Calculated properties

[RPBE + transition-state theory with r2SCAN vibrations] vacant Ta site at the Si-terminated (211) facet of Ta2Si (structure type CuAl2), surface atoms repositioned to the most stable arrangement identified in the cell of the ideal termination (remark: the same calculation in r2SCAN missed its lab check on pure metals' adatoms; a lower path may exist; a lower form of the defect may exist; uses lower magnetic states in which it wasn't relaxed; this form of the face wouldn't be stable in equilibrium): log10 D_defect (cm²/s) at 300 °C, ∥ [-111] = -37.0, decimal logarithm of the thickness-weighted surface mass diffusivity δD in cm³/s at 100 °C, [-111] direction, in the stoichiometric crystal = -81.7, decimal logarithm of the thickness-weighted surface mass diffusivity δD in cm³/s at 300 °C, [-111] direction, in the stoichiometric crystal = -56.6, decimal logarithm of the thickness-weighted surface mass diffusivity δD in cm³/s at 400 °C, [-111] direction, in the stoichiometric crystal = -49.7
[PBEsol + transition-state theory with r2SCAN vibrations] Al adatom on Al-terminated D513 Ni2Al3(0001), non-reconstructed surface, lowest-γ termination (remark: the same calculation in r2SCAN missed its lab check on pure metals' adatoms; this ideal face wouldn't be stable in equilibrium): log10[D_defect (cm²/s)] at T = 300 °C = -6.9
[PBEsol + transition-state theory with r2SCAN vibrations] Al adatom on a CsCl-type RhAl(110) surface terminated by both Al and Rh atoms, ideal, unreconstructed surface (remark: the same calculation in r2SCAN missed its lab check on pure metals' adatoms): log10[D_d (cm²/s)] across [001] at T = 300 °C = -9.0, log10(δD_s / cm³ s⁻¹) at 100 °C across [001], stoichiometric crystal = -32.3, log10(δD_s / cm³ s⁻¹) at 300 °C across [001], stoichiometric crystal = -24.7, log10(δD_s / cm³ s⁻¹) at 400 °C across [001], stoichiometric crystal = -22.5
[PBEsol + transition-state theory with r2SCAN vibrations] Al vacancy on Al-terminated D023 Al3Zr(112), non-reconstructed surface, lowest-γ termination (remark: the same calculation in r2SCAN missed its lab check on pure metals' adatoms; a lower path may exist): log10[D_d (cm²/s)] across [-110] at T = 300 °C = -14.9, log10(δD_s / cm³ s⁻¹) at 100 °C across [-110], stoichiometric crystal = -46.7, log10(δD_s / cm³ s⁻¹) at 300 °C across [-110], stoichiometric crystal = -33.6, log10(δD_s / cm³ s⁻¹) at 400 °C across [-110], stoichiometric crystal = -29.9
[PBEsol + transition-state theory with r2SCAN vibrations] Ru2Si in Pnma, no. 62, point defect Si_{i} (remark: the same calculation in r2SCAN missed its lab check on diffusion in compounds; a lower path may exist): log₁₀ of the defect's own diffusivity parallel to b (cm²/s, not multiplied by defect concentration) at 300 °C = -9.8
[RPBE + transition-state theory with r2SCAN vibrations] vacancy left by removing one Si atom from the Rh/Si-terminated (010) surface of MnP-type RhSi, ideal, unreconstructed surface (remark: the same calculation in r2SCAN missed its lab check on pure metals' adatoms; a lower path may exist): log10[D_d (cm²/s)] across [100] at T = 300 °C = -12.1, log10(δD_s / cm³ s⁻¹) at 100 °C across [100], stoichiometric crystal = -34.5, log10(δD_s / cm³ s⁻¹) at 300 °C across [100], stoichiometric crystal = -25.5, log10(δD_s / cm³ s⁻¹) at 400 °C across [100], stoichiometric crystal = -23.0
[r2SCAN + transition-state theory with r2SCAN vibrations] TaSi2 in P6222, interstitial Si (remark: this method missed its lab check on diffusion in compounds): log10 of the defect diffusion coefficient along the c axis in cm²/s at 300 °C = -6.4
[PBEsol + transition-state theory with r2SCAN vibrations] Al5W in P6322, no. 182, point defect Al_{i} (remark: the same calculation in r2SCAN missed its lab check on diffusion in compounds): log10 of the basal-plane defect diffusion coefficient in cm²/s at 300 °C = -3.5
[PBEsol + transition-state theory with r2SCAN vibrations] vacancy left by removing one Sc atom from the Sc/Si-terminated (010) surface of CrB-type ScSi, non-reconstructed surface, lowest-γ termination (remark: the same calculation in r2SCAN missed its lab check on pure metals' adatoms): log10[D_d (cm²/s)] across [001] at T = 300 °C = -29.5, log10(δD_s / cm³ s⁻¹) at 100 °C across [001], stoichiometric crystal = -61.8, log10(δD_s / cm³ s⁻¹) at 300 °C across [001], stoichiometric crystal = -43.4, log10(δD_s / cm³ s⁻¹) at 400 °C across [001], stoichiometric crystal = -38.3
[RPBE + transition-state theory with r2SCAN vibrations] Al3Ni in Pnma, no. 62, Al_Ni-V_Ni pair (remark: the same calculation in r2SCAN missed its lab check on diffusion in compounds; a lower path may exist): log₁₀ of the defect's own diffusivity parallel to b (cm²/s, not multiplied by defect concentration) at 300 °C = -18.6
[r2SCAN + transition-state theory with r2SCAN vibrations] titanium adatom on the mixed silicon–titanium termination of FeB-type TiSi(001), non-reconstructed surface, lowest-γ termination (remark: this method missed its lab check on pure metals' adatoms; its lowest form is Ti on Si's site plus Si adatom; a lower path may exist; may include the magnetism of the slab's underside; uses lower magnetic states in which it wasn't relaxed; this ideal face wouldn't be stable in equilibrium): log10[D_d (cm²/s)] across [010] at T = 300 °C = -22.0, log10(δD_s / cm³ s⁻¹) at 100 °C across [010], stoichiometric crystal = -60.7, log10(δD_s / cm³ s⁻¹) at 300 °C across [010], stoichiometric crystal = -42.6, log10(δD_s / cm³ s⁻¹) at 400 °C across [010], stoichiometric crystal = -37.5
[r2SCAN + transition-state theory with r2SCAN vibrations] ZrSi2 in Cmcm, Zr vacancy (remark: this method missed its lab check on diffusion in compounds; a lower path may exist): log10 of the defect diffusion coefficient along the a axis in cm²/s at 300 °C = -43.2